We ran PBEsol on Mn3Pt4Ni intermetallic (Cmmm) (+3.6% [100] uniaxial strain) and found that its net magnetic moment is 0.00 μB/atom. We ran PBEsol on CrNi2In intermetallic (Pm-3m) and found that its net magnetic moment is 0.63 μB/atom. When Co2Cu2Ni (P1) is calculated with optPBE-vdW, the net magnetic moment is 0.71 μB/atom. We ran PBEsol on Co3Al2Se6 (R3) (spins up-up-down) and found that its net magnetic moment is 0.19 μB/atom. We ran HSE06 on Ce2HfN2S2 (I4/mmm) and found that its net magnetic moment is 0.29 μB/atom. We ran optB86b-vdW on MnRh2In intermetallic (P4/mmm) (biaxially strained by +2% in the (001) plane, cell otherwise fixed) and found that its net magnetic moment is 1.09 μB/atom. When Mn2ZnGa (I4/mmm) is calculated with r²SCAN, the net magnetic moment is 0.00 μB/atom. When oxygen (O) (P42/mnm) (at a pressure of 4 GPa) is calculated with r2SCAN+D3(BJ), the net magnetic moment is 1.00 μB/atom. When Co2Ni9As (P4/mmm) (-1.6% biaxial strain in the (001) plane) is calculated with PBEsol, the net magnetic moment is 0.64 μB/atom. We ran r²SCAN on CoNi2Pd2Cu3 intermetallic (P4mm) and found that its net magnetic moment is 0.44 μB/atom. We ran PBEsol on Ti3Au2In intermetallic (P4/mmm) (remark: doubtful) and found that its net magnetic moment is 0.07 μB/atom. We ran PBEsol on O′3-type Na3SbCo2O6 (up-up-down spin configuration) and found that its net magnetic moment is 0.17 μB/atom. We ran PBEsol on Mn2Hg2S3Te (Pmmm) (remark: not the ground state) and found that its net magnetic moment is 1.21 μB/atom. We ran PBEsol+SOC on L21 NbCo2Al (at a pressure of 4 GPa) (remark: doubtful: the smearing may have much effect on the result) and found that its net magnetic moment is 0.49 μB/atom. Measurements on NbCo2Al (L2_1, Fm-3m) at ambient pressure find a saturation moment per atom of 0.338 μB. We ran HSE06 on FeCoCl3I (P1) (on the lattice of CuCoCl3I) and found that its net magnetic moment is 1.17 μB/atom. When RuCo3Ni3 intermetallic (R3m) (biaxially strained by +2.25% in the (0001) plane, cell otherwise fixed) is calculated with PBEsol, the net magnetic moment is 0.92 μB/atom.